Simulation summary

tetragonal Li₃VO₄ (space group I-42m), (112) surface; r2SCAN+rVV10; surface energy per unit area: 0.92 J/m²
trigonal Pt₃SbP₅ (space group P3), (20-21) surface; DFT-r2SCAN (remark: may be polar); surface energy per unit area: 1.56 J/m²
Li2B6O9F2 (space group Cc), (11-1) surface; DFT-r2SCAN; surface energy per unit area: 0.57 J/m²
orthorhombic CdInF₃ (space group Pnma), (101) surface; r2SCAN+rVV10; surface energy per unit area: 0.42 J/m²